Computed values

HSE gives Cs2KCr3Te6 (C2/m) (remark: doubtful: it includes the strain energy of another functional's geometry) an enthalpy of mixing ΔH<sub>mix</sub> from the R-3m end members CsCrTe<sub>2</sub> and KCrTe<sub>2</sub> of 8.116 meV/atom.